Computed values

With DFT-r2SCAN, we obtain for Ti₈Pt in I4/mmm, No. 139 a density of 6.430 g/cm³, a mean distance to the nearest neighbour of 2.755 Å, a lattice constant a of 9.815 Å, a lattice constant c of 3.099 Å and a mean distance from the Ti site to its 14 nearest neighbours of 2.971 Å.